Q: What does r2SCAN+rVV10 give for tetragonal RbBaP [P-42_1m]?
A: The net moment is 0.00 μB/atom.